Simulation summary

Formula & Space group & Method & Spectral reflectance R(λ) at 450 nm [%] & Spectral reflectance R(λ) at 550 nm [%] & Spectral reflectance R(λ) at 633 nm [%] & Spectral reflectance R(λ) at 650 nm [%] \\
\hline
Ni$_{6}$TaZn$_{5}$ & Cmmm, #65 & DFT (r2SCAN) & 55 & 61 & 62 & 62 \\
Zr5Zn4In & P4/mmm & DFT (r2SCAN) & 54 & 56 & 54 & 53 \\